[r²SCAN] MgSnH₆ [P312, No. 149]: elastic constant C13 = 17.67 GPa, elastic constant C33 = 86.06 GPa, elastic constant C44 = 33.04 GPa, Poisson's ratio from the Hill-averaged bulk and shear moduli = 0.193, polycrystalline longitudinal elastic wave velocity vl = 4.889 km/s, polycrystalline shear wave velocity = 3.016 km/s
[HISS] MgCdTe2 [P4/mmm]: elastic constant C13 = 34.71 GPa, elastic constant C33 = 94.96 GPa, elastic constant C44 = 29.34 GPa, Poisson's ratio from the Hill-averaged bulk and shear moduli = 0.270, polycrystalline longitudinal elastic wave velocity vl = 3.953 km/s, polycrystalline shear wave velocity = 2.220 km/s
[LDA] Fe5GaSn2 [I4/mmm] (remark: doubtful: it relaxed to a cell whose proportions differ from the given one's by over 8%): elastic constant C13 = 167.3 GPa, elastic constant C33 = 301.2 GPa, elastic constant C44 = 131.0 GPa, largest local spin magnetic moment μ_spin = 2.466 Bohr magnetons, MCA energy (positive for easy-axis anisotropy) = -0.022 meV per atom, MAE density (easy axis if positive) = -0.281 MJ/m³
[GGA-PBEsol] HfCr₂AlC₂ [P6₃/mmc, No. 194]: elastic constant C13 = 109.3 GPa, elastic constant C33 = 321.3 GPa, elastic constant C44 = 119.0 GPa, largest local spin magnetic moment μ_spin = 0.980 Bohr magnetons, Poisson's ratio from the Hill-averaged bulk and shear moduli = 0.224, polycrystalline longitudinal elastic wave velocity vl = 6.412 km/s
[r²SCAN] CsAgBr₂ [P4/nmm, No. 129]: elastic constant C13 = 8.80 GPa, elastic constant C33 = 33.98 GPa, elastic constant C44 = 3.70 GPa, Poisson's ratio from the Hill-averaged bulk and shear moduli = 0.382
[GGA-PBEsol] CaCoNiGe₂ [I-4m2, No. 119]: elastic constant C13 = 78.92 GPa, elastic constant C33 = 157.9 GPa, elastic constant C44 = 62.15 GPa, largest local spin magnetic moment μ_spin = 0.552 Bohr magnetons, MCA energy (positive for easy-axis anisotropy) = 0.001 meV per atom, MAE density (easy axis if positive) = 0.008 MJ/m³
[GGA-PBEsol] Cr₃AlN₂ [P6₃/mmc, No. 194], fixed Ti₃AlN₂ cell: elastic constant C13 = 33.50 GPa, elastic constant C33 = 181.2 GPa, elastic constant C44 = 43.39 GPa, largest local spin magnetic moment μ_spin = 2.108 Bohr magnetons, Poisson's ratio from the Hill-averaged bulk and shear moduli = 0.144, polycrystalline longitudinal elastic wave velocity vl = 5.016 km/s
[HSE] HgZn₆Se₇ [R3m, No. 160]: elastic constant C13 = 36.28 GPa, elastic constant C33 = 112.1 GPa, elastic constant C44 = 23.31 GPa, Poisson's ratio from the Hill-averaged bulk and shear moduli = 0.307, polycrystalline longitudinal elastic wave velocity vl = 4.098 km/s, polycrystalline shear wave velocity = 2.162 km/s
[r²SCAN] NbAg2 [P6/mmm]: elastic constant C13 = 63.47 GPa, elastic constant C44 = 38.81 GPa, Poisson's ratio from the Hill-averaged bulk and shear moduli = 0.307, polycrystalline longitudinal elastic wave velocity vl = 4.870 km/s, polycrystalline shear wave velocity = 2.570 km/s, elastic Debye temperature θD = 331.9 K
[GGA-PBEsol] LaTlS₂ [R-3m, No. 166]: elastic constant C13 = 32.58 GPa, elastic constant C33 = 63.84 GPa, elastic constant C44 = 25.80 GPa, Poisson's ratio from the Hill-averaged bulk and shear moduli = 0.285, polycrystalline longitudinal elastic wave velocity vl = 3.562 km/s, polycrystalline shear wave velocity = 1.952 km/s
[GGA-PBEsol] CaZnSi [P-6m2, No. 187]: elastic constant C13 = 29.92 GPa, elastic constant C33 = 69.82 GPa, elastic constant C44 = 33.62 GPa, Poisson's ratio from the Hill-averaged bulk and shear moduli = 0.220, polycrystalline longitudinal elastic wave velocity vl = 5.653 km/s, polycrystalline shear wave velocity = 3.388 km/s
[r²SCAN] Ru₄Co₅ [I4/mmm, No. 139]: elastic constant C13 = 175.8 GPa, elastic constant C33 = 343.6 GPa, elastic constant C44 = 162.1 GPa, largest local spin magnetic moment μ_spin = 1.981 Bohr magnetons, Poisson's ratio from the Hill-averaged bulk and shear moduli = 0.284, polycrystalline longitudinal elastic wave velocity vl = 6.019 km/s
[GGA-PBEsol] KCuC₂ [P4/mmm, No. 123]: elastic constant C13 = 1.17 GPa, elastic constant C33 = 359.7 GPa, elastic constant C44 = 2.13 GPa, median ħω of optical transitions = 4.042 eV, Poisson's ratio from the Hill-averaged bulk and shear moduli = 0.289
[GGA-PBEsol] BaZrN2 [I-42d]: elastic constant C13 = 72.44 GPa, elastic constant C33 = 74.96 GPa, elastic constant C44 = 37.15 GPa, Poisson's ratio from the Hill-averaged bulk and shear moduli = 0.353, polycrystalline longitudinal elastic wave velocity vl = 4.660 km/s, polycrystalline shear wave velocity = 2.220 km/s
[r²SCAN] SrPdAs [P-6m2, No. 187], fixed BaPdAs cell: elastic constant C13 = 14.55 GPa, elastic constant C33 = 68.01 GPa, elastic constant C44 = 16.60 GPa, Poisson's ratio from the Hill-averaged bulk and shear moduli = 0.285, polycrystalline longitudinal elastic wave velocity vl = 3.717 km/s, polycrystalline shear wave velocity = 2.039 km/s
[GGA-PBEsol] hafnium germanate [I4₁/amd, No. 141]: elastic constant C13 = 143.2 GPa, elastic constant C33 = 457.2 GPa, elastic constant C44 = 90.36 GPa, Poisson's ratio from the Hill-averaged bulk and shear moduli = 0.315, polycrystalline longitudinal elastic wave velocity vl = 6.646 km/s, polycrystalline shear wave velocity = 3.453 km/s